Simulation summary

When substitutional Mg on the Hf site adjacent to substitutional Si on the Hf site (MgHf–SiHf) in polar orthorhombic HfO2 [Pca21, No. 29] (charge -1, spin 1/2, about C1 symmetry, nucleus: O with 1 Si at 1.75 Å and 1 Hf at 2.44 Å, with the most spin) is calculated with HSE (remark: this charge is never the stable one; the electron may be partly the host's own), the net p spin on the atom (in its PAW sphere) is 0.612 electrons. When substitutional Na on the Al site (NaAl) in α-Al2O3 (charge +1, spin 3/2, about C3 symmetry, nucleus: O with 4 Al at 1.87 to 2.03 Å, 2.17 Å from the atom with the most spin, mean of 3 alike) is calculated with HSE (remark: the ground state is unsure), the net p spin on the atom (in its PAW sphere) is 0.262 electrons.